{"compound": "PtLaCa₂Ba", "space_group": "P4/mmm", "method": "DFT (r2SCAN)", "ω_p [eV]": 2.47, "r.m.s. Fermi speed [×10⁵ m/s]": 3.51, "resistivity–mean free path product (ρλ) [×10⁻¹⁶ Ω m²]": 30.0, "minimum plasma energy ħω_p [eV]": 2.27, "Drude plasma energy (maximum over directions) [eV]": 2.82, "electrical resistivity times electron mean free path (ρ·λ) for transport along the best axis [×10⁻¹⁶ Ω m²]": 23.1}